First-principles data

SrCrF5 (C2/c)
functional: r2SCAN+U
Weiss temperature θW: -10 K
experiment: SrCrF5 (phase not stated): Curie-Weiss temperature -18 K (magnetic susceptibility)

Tl₆MnCl₈ (Fm3̄m, No. 225)
functional: r2SCAN+U+rVV10
Weiss temperature θW: -1.5 K